We ran HSE06 on KNiO2 (space group #92) and found that its theoretical Eg is 3.3 eV. We ran r2SCAN+rVV10 on NiTeSe5 (space group P21) and found that its theoretical Eg is 0.0 eV. When Ti2GeWN6 (space group #33) is calculated with r2SCAN, the theoretical Eg is 1.4 eV. We ran r2SCAN+U on CuTi2MoO6 (space group #2) and found that its theoretical Eg is 1.2 eV. We ran r2SCAN on YCu3As2 (space group #59) (no spin) and found that its theoretical Eg is 0.0 eV. When Al2GeSiTe6 (space group R-3) is calculated with r2SCAN+rVV10, the theoretical Eg is 1.4 eV. We ran HSE06 on Mg4Si2O7(NH2)(OH) (space group Cm) and found that its theoretical Eg is 5.5 eV. We ran HSE06 on Zn2RhO4 (space group Imma) and found that its theoretical Eg is 0.8 eV. When Mg2ZnSeS2 (space group #36) is calculated with HSE06, the theoretical Eg is 3.8 eV. When Si3B3P3H16 (space group #24) is calculated with r2SCAN, the theoretical Eg is 4.8 eV. When PtSi2As4 (space group #2) (no spin) is calculated with r2SCAN+rVV10, the theoretical Eg is 1.0 eV. We ran HSE06 on ordered BeTe0.75Se0.25 (space group #115) and found that its theoretical Eg is 2.6 eV.